DFT-HSE06 run on Ga vacancy near the interface of SiO2 on polar GaN, 3.9 Å into the GaN from interface 2, the N face, (000-1), of GaN against SiO2, at a site bonded to 4 N (remark: one site in one model; the defect moves or rebonds away from this site; not converged with the cell's size; an unsure charge correction; this method missed its lab check) finished: +4/+3 trap level above the GaN valence band edge = 0.15 eV, (+4/+3) charge transition level below the CBM of GaN = 3.06 eV, ε(+4/+3) − E_VBM, a-SiO2 = 1.22 eV, trap depth below the conduction band of amorphous SiO2, +4/+3 transition = 6.26 eV, +3/0 trap level above the GaN valence band edge = 1.17 eV, (+3/0) charge transition level below the CBM of GaN = 2.04 eV
DFT-r2SCAN run on interstitial H near Si3N4 on polar GaN faces, 2.7 Å into the amorphous Si3N4 from interface 1, the Ga face, (0001), of GaN against Si3N4, bonded to 1 N at charge +2, bonded to 1 Si at charge -1 (remark: one site in one model; the defect moves or rebonds away from this site; its depth differs with its charge; the same calculation in HSE06 missed its lab check) finished: +1/-1 trap level above the GaN valence band edge = 2.34 eV
HISS run on an N vacancy near the interface of pseudomorphic Al0.5Ga0.5N on GaN(0001), 4.1 Å into the Al0.5Ga0.5N from interface 2, the N face, (000-1), of GaN against Al0.5Ga0.5N, at a site bonded to 2 Al + 2 Ga (remark: one site in one model; a metastable level in HSE06; the same calculation in HSE06 missed its lab check) finished: +3/+2 trap level above the GaN valence band edge = 0.81 eV, +2/+1 trap level above the GaN valence band edge = 0.77 eV
DFT-HSE06 run on oxygen vacancy near the Al2O3/GaN(0001) interface, 2.7 Å into the amorphous Al2O3 from interface 1, the Ga face, (0001), of GaN against Al2O3 (remark: one site in one model; one charge is only metastable; includes a wider rearrangement of the stack; a nearby site is lower; a lower state of another sort isn't counted; a lower structure may be missing; this method missed its lab check) finished: +2/0 trap level above the GaN valence band edge = 3.45 eV